DFT results

At the r2SCAN level, Na2CaP2O7 (P-1) shows a bulk elastic modulus of 50 GPa.
According to r2SCAN, Hf3AlB8 (P6/mmm) has an elastic shear modulus of 210 GPa and a Young's modulus of elasticity of 489 GPa.
At the r2SCAN level, an interstitial He atom (He_{i}) in Nb13Rh3 (No. 38) shows a change in total magnetization of the cell upon insertion of one He atom of 0.00 Bohr magnetons.
According to r²SCAN+rVV10, CoNiB (No. 69) has a formation energy of -0.23 eV/atom.
Experiment gives NiS2 (Pa-3) a formation enthalpy of -131.4 kJ/mol, or -0.454 eV/atom (298 K). At the r2SCAN level, pyrite-type NiS2 shows a formation energy of -0.43 eV/atom.
At the r²SCAN+U ΔSCF, scaled to measurement level, Ca2SiO4 (No. 227) shows an est. lowest Eu(II) 4f-to-5d transition energy in absorption of 0.74 eV.
At the HSE06 level, olivine-type Mg2SiS4 (No. 62) shows a computed electronic band gap of 4.03 eV.
According to r2SCAN, W5FeB18 (No. 156) has a formation energy of -0.21 eV/atom.
At the r2SCAN level, Mg7Hg2 (P-3m1) shows a calculated density of 4.93 g cm⁻³, an energy relative to the most stable decomposition products of 44 meV/atom, an E_coh of 1.55 eV/atom and a N(EF) of 0.38 per eV per atom.
According to r²SCAN+U, MgVSi2O6 (No. 15) has a volume per atom of 11.1 Å³/atom.
At the r2SCAN level, Rb2ZnGeSe4 (I-42m) shows a formation energy of -0.96 eV/atom.
At the r²SCAN+rVV10 level, Pd5Se8 (No. 216) shows a bulk elastic modulus of 65 GPa.
When the (110) surface of Ni (Fm-3m) is measured, the work function is 5.04 eV (fcc, single crystal, (110) face, photoemission). At the r2SCAN level, the Ni(110) surface (No. 225) shows an electron work function of 4.49 eV.
At the r²SCAN+rVV10 level, ZnIn2GeN4 (No. 7) shows a volume per atom of 13.3 Å³/atom.
According to rev-vdW-DF2, SnSi23Se48 (No. 5) has a magnetization M of 0.00 μB per atom.
According to r²SCAN+rVV10, CdAlSbS (No. 29) has a calculated density of 4.56 g cm⁻³, an energy relative to the most stable decomposition products of 46 meV/atom and an E_coh of 3.28 eV/atom.
At the r²SCAN+U level, HfMo2O8 (P-31c) shows a formation energy of -2.45 eV/atom.
According to r2SCAN, the LiV2N3(001) surface (No. 63) has a γ_surf of 0.62 J/m².
According to HSE06 with spin-orbit coupling where it matters, at 300 K, Ga2GeTe (No. 122) has a hole density-of-states effective mass (HSE06) of 0.30 mₑ.
According to r²SCAN+rVV10, against HSE06's band edges, Pd on Ag's site in Ag3PS4 (Pmn21) has a distance of the deepest charge transition level from the closer band edge of 0.99 eV, a defect donor level below the conduction band edge of 1.76 eV and a dopant acceptor level above the VBM of 1.34 eV.
According to r²SCAN+rVV10, CsNdZnTe3 (No. 63) has a formation energy of -1.31 eV/atom.
At the r2SCAN level, MgSbO2Cl (P21/m) shows a calculated density of 4.33 g cm⁻³, an energy relative to the most stable decomposition products of 20 meV/atom and an E_coh of 4.20 eV/atom.
According to r²SCAN+rVV10, a neutral Te vacancy (V_{Te}) in Na6MnTe4 (No. 186) (Te-rich) has a defect formation energy of 3.89 eV.
At the PBEsol level, VCr2C2 (No. 63) shows a computed electronic band gap of 0.00 eV.
According to r2SCAN, the La5Al9(10-11) surface (No. 166) has a γ_surf of 1.09 J/m².
At the r2SCAN level, TaGa2 (No. 63) shows a magnetization M of 0.00 μB per atom.
At the r²SCAN+rVV10 level, As8Te3 (R-3m) shows a magnetization M of 0.00 μB per atom.
According to HSE06, CaTaO4 (No. 2) has a computed minimum vertical gap between the valence and conduction bands of 5.36 eV.
At the r2SCAN level, ZnIn2SnAs4 (I-42m) shows an elastic shear modulus of 32 GPa and a Young's modulus of elasticity of 81 GPa.
At the r²SCAN+rVV10 level, the (015) surface of ZnGaPbBi3 (Imm2) shows a γ_surf of 0.46 J/m².
At the r²SCAN+rVV10 level, ScHf6N (No. 15) shows an elongation ratio of the Wulff shape of 1.03, a flatness of the Wulff polyhedron of 1.031, a relative area of the most exposed facet family in the Wulff construction of 16 %, a mean surface energy of the equilibrium morphology of 2.23 J/m², an energy of formation for a particle 5 nanometres in size of -0.186 eV/atom and a sphericity of the Wulff shape of 0.96.
At the r²SCAN+rVV10 level, Rb2CN2 (No. 12) shows a formation energy of -0.60 eV/atom.